According to r²SCAN, TiMnRhGe in F-43m (+0.8% biaxial strain in the (001) plane) has a lowest optical phonon at the zone centre (negative if imaginary) of 209.0 cm⁻¹.